* amorphous InGaZnO4, O atom (bonded to 1 In and 2 Ga; 3.20 Å from the defect) at interstitial H (charge +1; as a hydroxyl; nearest metals Zn at 2.2 Å, Ga at 2.4 Å, In at 2.7 Å, Ga at 2.8 Å and In at 2.9 Å): LAK on r2SCAN geometries (remark: such values missed their lab check; a learned potential made the glass) ¹⁷O quadrupolar coupling constant C_Q 4.92 MHz